DFT results

Mg5Zr (C2/m) by r2SCAN -> elastic constant (C44) 11.9 GPa, elastic constant (C55) 41.4 GPa, elastic constant (C66) 48.3 GPa, elastic constant (C15) -14.9 GPa, elastic constant (C25) 6.5 GPa, elastic constant (C35) 8.2 GPa
Ba2Ag3In6 (P-62m) by r2SCAN -> volume 28 Å³/atom
Rb2NaIrBr6 (P-3m1) by r2SCAN+rVV10 -> distance to the next valence band 0.01 eV
Sc2CrCo3 (P63/mmc) by r2SCAN + spin-orbit coupling -> spin magnetisation 0.46 T
K2Be(SO4)2·2H2O (P21/c) by HSE06 -> calculated band gap 7.2 eV
BaNpO2(PO4)·H2O (P2_1/c) by HSE06 -> calculated band gap 4.1 eV
Sc6Pd5Cu (Immm) by r2SCAN -> shear modulus 39.0 GPa, Young's modulus 105 GPa, Poisson ratio 0.35, density 6.75 g/cm³, hydrostatic bulk modulus 117 GPa, universal anisotropy index 0.14
Sc6RhPd5 (Cmmm) by r2SCAN -> interband ε2 (3 eV) 4.7, interband ε2 (5 eV) 14
LaCuSnS3 (Pnma) by r2SCAN -> density 5.19 g/cm³
BaAl2Si2 (Pnma) by r2SCAN -> states at the Fermi level per eV per atom of its element (Ba 5d) 0.065, states at the Fermi level per eV per atom of its element (Al 3p) 0.024, states at the Fermi level per eV per atom of its element (Si 3p) 0.10
CuCNH2S2 (P2_12_12_1) by r2SCAN -> electron mass (along a) 0.97 m_e, electron mass (along c) 2.5 m_e, electron mass (along b) 4.9 m_e
ordered Mg0.5Cd0.25Zn0.25Se (I-42m) by r2SCAN+rVV10 -> volume 26 Å³/atom
VPd6Sn (P4/mmm) by r2SCAN + spin-orbit coupling -> magnetic anisotropy constant -0.18 MJ/m³, magnetic anisotropy energy -0.14 meV per magnetic atom
VNi4Al3 (P4/mmm) by r2SCAN -> largest spin moment within a sphere 0.58 μB
Tb5As2O10Cl (C2/m) by r2SCAN shifted to the HSE06 gap -> refractive index at long wavelengths 2.00, electronic permittivity 4.00, refractive index at 589 nm 2.04, birefringence at long wavelengths 0.079, birefringence at 589 nm 0.085, Abbe number 33
SnTa3S8 (P6_3mc) by r2SCAN -> interband ε2 (0.5 eV) 22, interband ε2 (0.75 eV) 17, interband ε2 (1 eV) 9.8, interband ε2 (1.25 eV) 10, interband ε2 (1.5 eV) 12, interband ε2 (2 eV) 8.2